r²SCAN+rVV10 run on Mo single atom on pristine 1T-phase PtSe2 monolayer, free-standing (remark: this method missed its lab check; may not be converged; at its deepest site the atom has taken the place of one Pt, which it pushed off) finished: binding strength at the deepest site, measured from the isolated atom (positive if bound) = 3.77 eV, relative energy of the deepest site (zero: Mo atom in its bulk) = 2.22 eV
DD-r²SCAN + one-dimensional multiphonon theory with HSE06 coupling run on wurtzite AlN [P63mc], Si on Al's site next to a vacancy of Al, net spin 1 μB at charge -1 and 0 μB at charge -2, in a metastable form at charge -1 (remark: from an extrapolated curve; other routes probably dominate; such values missed their lab check badly, and real capture can be far faster) finished: hole capture cross-section σp at 300 K via direct multiphonon emission, defect charge q = -2 before capture = 1.6e-23 cm²
transition-state theory on r²SCAN+rVV10 run on (0001)-oriented β-Si3N4 covered by OH and NH species at respective areal densities of 6.0 and 6.0 per nm², etch step (*N)Si(OH)3 + H2O(g) + H2O(g) → *NH + H2O(g) + Si(OH)4(g) (H2O breaking the last Si-N back bond, with a second H2O as the proton's relay; once the site has reacted with 2 H2O), simulation box with 1.50 nm² in-plane area (remark: this method missed its lab check on barriers; a higher saddle may lie on the way; the reference surface relaxed to a lower form; the surface is metastable, as it has a lower form) finished: log₁₀[k(25 °C)/s⁻¹] for reaction from the adsorbed complex = -18.7, log₁₀[k(250 °C)/s⁻¹] for reaction from the adsorbed complex = -6.3, log₁₀[k(600 °C)/s⁻¹] for reaction from the adsorbed complex = 0.2
r²SCAN-D4//ωB97X-D3(BJ) run on gas-phase dissociative ionization e⁻ + VCpF → VF⁺ + Cp + 2 e⁻ (remark: not checked against measurements) finished: thermochemical threshold Eth(0 K) = 12.09 eV
TASK run on interstitial H near the interface of SiO2 with Al0.25Ga0.75N of either polarity, 3.6 Å inside a-SiO2, from interface 1, the metal face (0001) of Al0.25Ga0.75N against SiO2, bonded to 1 O in the +1 charge state and to 1 Si in the -1 state (remark: one site in one model; the defect moves or rebonds away from this site; not converged with the cell's size; its depth differs with its charge; the same calculation in HSE06 missed its lab check) finished: (+1/-1) charge transition level above the VBM of Al0.25Ga0.75N = 2.58 eV
HSE06 on r²SCAN geometries run on amorphous Ga-Zn oxide (Ga:Zn = 5:1), Ga atom (bonded to 4 O; 3.41 Å from the defect) at an O vacancy holding one H (charge -1; as H on metal; the missing O was bonded to 3 Ga; nearest metals Ga at 1.6 Å, Ga at 2.1 Å, Ga at 2.2 Å, Zn at 3.2 Å and Ga at 3.6 Å) (remark: such values missed their lab check; a learned potential made the glass; metals trap two of the electrons) finished: C_Q(⁷¹Ga) = -22.7 MHz
HISS + one-dimensional multiphonon theory with HSE06 coupling run on tetragonal strontium titanate [I4/mcm, tetragonal], rhenium on the titanium site, total spin moment of 0 μB in the +3 charge state and 1 μB in the +2 charge state (remark: depends on the cell's size; may include a distortion of the host itself; from an extrapolated curve; other routes probably dominate; such values missed their lab check badly, and real capture can be far faster) finished: direct multiphonon-emission cross section for conduction-band electron capture at 300 K, q = +3 = 7.4e-16 cm²
rev-vdW-DF2 on r²SCAN+rVV10 geometries run on amorphous GeSe, reaction Ge-Ge + H2S → Ge-SH + H-Ge of one molecule with one Ge-Ge bond, lowest found in a search over such bonds (remark: barely checked against measurements; a learned potential made the glass; probably about 0.2 eV too low, to judge by coupled cluster on molecules; includes a lasting rearrangement of the glass) finished: transition state energy ETS (referenced to the free gas and pristine glass) = 0.72 eV
DFT-HSE06 run on wurtzite gallium nitride [P63mc, hexagonal], zinc on the gallium site paired with aluminum on the gallium site, charge 0, spin 1/2, about C1 symmetry, nucleus: Ga with 4 N at 1.93 to 1.96 Å, 1.95 Å from the atom with the most spin, the highest in isotropic coupling's size of 3 such (remark: the isotropic part lacks core polarization) finished: smallest-magnitude principal value of the ⁶⁹Ga hyperfine tensor = -86.9 MHz, ⁶⁹Ga principal hyperfine coupling constant (second largest in magnitude) = -91.2 MHz, ⁶⁹Ga principal hyperfine coupling constant (largest in magnitude) = -91.6 MHz
HSE06-D3(BJ)//r²SCAN+rVV10 run on clean GaP(001)-2×4 with heterodimers, reaction Si2H6(g) → SiH3* + SiH3* (dissociative adsorption; SiH3 goes to the Ga atom and SiH3 to the P atom) at the two atoms of one dimer (bare Ga and bare P), simulation box cross-sectional area: 2.36 nm2 (remark: not checked against measurements) finished: ΔE_ads of the pre-reaction complex (negative when bound) = -0.57 eV, E_product − E_separated reactants at the lowest-energy site found = -1.45 eV
r²SCAN + transition-state theory run on interstitial H in amorphous Ga2O3, 180-atom sample no. 4 (remark: a learned potential made the glass; the activation energy is too high, to judge by measurements) finished: log10 of the defect diffusivity in cm²/s, charge +1, 100 °C = -16.1, log10 of the defect diffusivity in cm²/s, charge +1, 200 °C = -13.1, log10 of the defect diffusivity in cm²/s, charge +1, 300 °C = -11.2
DFT-HSE06 run on disilicon dinitride oxide [Cmc21, orthorhombic], vanadium on the silicon site, total spin moment of 1 μB in the 0 charge state and 2 μB in the -1 charge state (remark: such barriers missed their lab check, and real ones can be far lower) finished: electron capture barrier Eb (classical, CCD, initial charge state q = 0) = 1.61 eV, Eb (Marcus), electron capture, q = 0 = 1.49 eV, classical thermal barrier for hole capture from the 1D configuration-coordinate model, starting charge state -1 = 1.58 eV, Marcus-theory energy barrier to hole capture, initial charge -1 = 1.46 eV
DFT-r2SCAN run on rhodium aluminide [Pm-3m, cubic], vacancy-assisted lanthanum migration, substitutional on the Al site, paired with V_Al (remark: not checked against measurements; an upper bound; activation energies built on it missed their lab check) finished: 3D migration barrier = 2.21 eV, highest saddle-point energy for solute jumps, relative to the most stable solute–vacancy pair = 0.18 eV
r²SCAN with HSE06 band edges run on bixbyite scandium oxide, vanadium on the scandium site, Wyckoff position 24d, 6 O neighbors, mean distance 2.12 Å, chemical potentials referenced to the elemental phases (Δμi = 0) (remark: not checked against measurements) finished: energy of defect formation with the Fermi level at the gap centre = 3.24 eV, most stable charge state with the Fermi level at midgap = 0.00 e
harmonic transition-state theory on r²SCAN+rVV10//rev-vdW-DF2 run on SiH2Cl2* → SiHCl2* + H* on the Si-terminated NbSi2(10-12) surface with 7.8 CH3/nm² preadsorbed, slab area 1.53 × 10⁻¹⁴ cm² per cell (remark: the same calculation in rev-vdW-DF2 missed its lab check on clean surfaces' barriers; the surface itself rearranges; it may split as it lands; the layer rearranges into a higher form than its reference, and a lower one may exist; may include a further rebuilding of the surface; the barrier may be far too high, as the top wasn't joined to the reactant; no saddle, as the path falls straight to the products) finished: log10(kf/s⁻¹) at 200 °C = 3.5, log10(kf/s⁻¹) at 300 °C = 4.7, log10(kf/s⁻¹) at 400 °C = 5.6
ωB97M-V/SMD//B3LYP-D4 run on H3O⁺-mediated Ge–Si bond hydrolysis in GeH2(OH)–SiH3 (SiGe cluster model) in aqueous solution, 3 additional explicit water molecules, 1 M etchant, direct pathway without adduct formation (remark: this method missed its lab check; probably too high, as the hydronium must stay beside the bond; ωB97M-V's barriers for Ge and SiGe are far above those from measured etch rates) finished: contribution of the gas-phase electronic energy to Δ‡G at T = 25 °C = 135.6 kJ/mol, solvation contribution to the Gibbs free energy of activation (implicit solvent, 25 °C) = 6.9 kJ/mol, ZPE contribution to ΔG‡ at 25 °C = 0.4 kJ/mol, thermal contribution to the activation enthalpy (excluding zero-point energy) at 25 °C = -5.3 kJ/mol, −TΔS‡ at 25 °C = 63.0 kJ/mol
DFT-HSE06 run on rhombohedral lanthanum aluminate, silver interstitial migration, path: the lowest for long-range travel, charge +1 (remark: rough, as the host's stress is far from linear; a rival form or path lies close; not checked against measurements) finished: minimum eigenvalue of ΔPij = Pij(saddle) − ⟨Pij(ground state)⟩, averaged over orientations, P being the elastic dipole tensor (positive for expansion) = -4.4 eV, middle eigenvalue of ΔP = P_saddle − ⟨P_ground state⟩, with ⟨ ⟩ the average over orientations (positive for lattice expansion) = 9.3 eV, largest principal value of the saddle-point elastic dipole tensor relative to the orientationally averaged ground-state dipole tensor (positive for lattice expansion) = 15.1 eV
transition-state theory on PBEsol with r²SCAN+rVV10's prefactor run on In monomer on monolayer WSe2 (remark: the same calculation in r2SCAN+rVV10 missed its lab check on barriers) finished: k_hop per path along the easiest direction (T = 25 °C) = 1.1e+10 s⁻¹, k_hop per path along the easiest direction (T = 100 °C) = 2.7e+10 s⁻¹
HSE06 ΔSCF on r²SCAN+rVV10 geometries run on bare monoclinic HfO2(001), F atom (bonded to B, and to Hf of the surface; F-B 1.57 Å, F-surface Hf 2.08 Å) of intact adsorbed BF3, coverage 0.95 per nm² (remark: its lab check passed, but had no case like this; the surface is metastable, as it has a lower form; partly dissociated, with a bond stretched by over 18%; at best metastable, as a reacted form is lower; a bond of the surface opens) finished: F 1s binding energy (referenced to the vacuum level of the adsorbate-free surface, calibrated to one measured line) = 692.51 eV
r²SCAN with HSE06 band edges run on cubic ceria, argon in an interstitial position, at the chemical-potential limit giving the lowest formation energy, Δμ(Ar) = 0 eV (elemental reference) (remark: a lower state may be missing; not checked against measurements) finished: defect formation energy at the valence band maximum (q = +1) = 5.47 eV, defect formation energy at the valence band maximum (q = 0) = 5.35 eV, energy of defect formation with the Fermi level at the gap centre = 5.35 eV
PBEsol ΔSCF on HSE06 geometries run on layer of (100)-oriented o-Hf0.5Zr0.5O2 with an amorphous Al2O3 underlayer, Zr atom (bonded to 6 O at 2.06 to 2.22 Å; 2.2 Å from the defect's centre; 1.4 Å into the orthorhombic Hf0.5Zr0.5O2 from the interface) at an O vacancy (charge 0; at the interface) in a stack (remark: atoms' shifts narrowly missed their lab check; one small model of the interface; the alloy is an ordered stand-in) finished: chemical shift of the Zr 3d line relative to its mean in defect-free orthorhombic Hf0.5Zr0.5O2 = -0.82 eV, Zr 3d initial-state shift relative to the mean line in orthorhombic-phase Hf0.5Zr0.5O2 without the defect = -0.29 eV, final-state binding-energy shift ΔE_final of Zr 3d w.r.t. the interior average of defect-free o-phase Hf0.5Zr0.5O2 = -0.53 eV
DFT-r2SCAN run on non-crystalline In–Ga–Zn oxide with [In]:[Ga]:[Zn] = 3:1:1, O atom (of a hydroxyl; neighbours Zn at 2.02 Å (which has 4 O), In at 2.19 Å (6 O), In at 2.35 Å (6 O); H at 0.990 Å; 0.99 Å from the defect) at interstitial H (charge +1; as a hydroxyl; nearest metals Zn at 2.3 Å, In at 2.6 Å, In at 2.6 Å, In at 2.6 Å and In at 3.0 Å) (remark: such values missed their lab check; a learned potential made the glass; the structure isn't a minimum in HSE06; includes a lasting rearrangement of the glass; the sign means little, as η is near 1) finished: ¹⁷O C_Q = 4.70 MHz, quadrupolar asymmetry = 0.95
DFT-r2SCAN run on indium phosphide [F-43m, cubic], ordered alloy with arsenic at a site fraction x = 1/8 on the phosphorus sublattice, In8P7As (F-43m), uncharged cell, pure shear stress on (111) along [11-2], other stresses zero finished: interatomic distance of the most elongated In-As neighbor pair at 38.5% applied shear strain = 2.706 angstrom, interatomic distance of the most elongated In-As neighbor pair at 42% applied shear strain = 2.727 angstrom, interatomic distance of the most elongated In-As neighbor pair at 45.5% applied shear strain = 2.769 angstrom
rev-vdW-DF2 on r²SCAN+rVV10 geometries run on amorphous Si52N56H16 (a model of Si-rich SiN:H at 13 at.% H concentration), reaction Si-N + HBr → Si-Br + H-N of one molecule with one Si-N bond, at one reaction site screened for a low transition-state energy, with a 1.78 Å bond, first shell of attacked Si: 3 N and 1 Si, of leaving N: 3 Si at 103° and 113° from that bond (remark: barely checked against measurements; the glass is a bond-switching model; probably about 0.2 eV too low, to judge by coupled cluster on molecules; the attacked bond doesn't fully break) finished: transition state energy ETS (referenced to the free gas and pristine glass) = -0.28 eV